r²SCAN+rVV10 gives Pt₃Sn(111) on ilmenite-type ZnTiO₃(0001) (remark: this method failed a lab check: a work of adhesion's change between two substrates) a work of separation (WoS) of 1.21 J m⁻², a work of adhesion Wad (at most 2γ_metal) of 1.21 J m⁻² and an equilibrium contact angle of 107 deg.

r²SCAN+rVV10 with HSE06 band edges gives a HfN(100) contact on Mg₂NF(001) (remark: this method failed a lab check: a barrier's change between two metals on one substrate) an n-type barrier height of 0.0127 eV and a p-type barrier height of 3.66 eV.

DFT-r2SCAN predicts that a Mo₃W gate electrode on SiO₂ (remark: a learned potential made the glass) has an effective metal work function of 3.96 eV, a vacuum work function of the electrode cleaved from the insulator of 4.06 eV and a work of separation W_sep without relaxation of 1.72 J m⁻².

r²SCAN+rVV10 predicts that a film of cubic HfO₂(111) on K₃Bi(0001) has a work of interfacial separation of 0.238 J m⁻², a minimum interfacial distance of 3.29 Å and an interface dipole Δ of 0.467 eV.